First-principles data

Task: estimate the r²SCAN (VASP) result for I substituting for Se at the I2 intrinsic stacking fault on (0001) in CdSe (space group P6_3mc) (charge +1, relative to its site in the bulk on the polar fault's lower-energy side) (remark: not checked against measurements; uncertain by about 0.01 eV from the potential step across the fault).
Answer: site energy at 0.4 Å from the fault center toward the anion face (cubic stacking) 0.016 eV, relative energy of the site with local cubic stacking 3.1 Å from the fault midplane on the cation-face side 0.045 eV, segregation energy E_seg (negative if favourable) in locally hexagonal stacking, 4.0 Å from the fault centre on the anion-face side 0.003 eV and segregation energy E_seg (negative if favourable) in locally hexagonal stacking, 11.1 Å from the fault centre on the anion-face side 0.000 eV

Task: estimate the RPBE on rescaled PBEsol geometries result for the solute Si on the (110) surface of W (space group Im-3m) (unreconstructed, with the step along [1-11], on the vicinal (5 4 -1) surface with terraces 11.6 Å wide, one Si per 8.2 Å of step, relative to Si in place of a top-layer W atom in the terrace's middle) (remark: not checked against measurements).
Answer: E_site (solute replacing W at the step edge) -0.39 eV, relative energy of the solute on a first-layer W lattice site at the base of the step 1.04 eV, E_site (solute adatom attached to the step, μ_W = E_bulk per atom) -0.32 eV and terrace adatom site energy E_site (bulk reference for the extra host W atom) 0.22 eV